Computed values

When the yttrium aluminum silicide YAlSi2 (space group P-3m1) is calculated with SG4 (remark: doubtful), the average DOS within approximately ±0.2 eV of the Fermi level is 0.283 states/eV per atom.

When the cesium potassium sulfide CsKS (space group R-3m) is calculated with TASK, the calculated bandgap energy is 4.73 eV.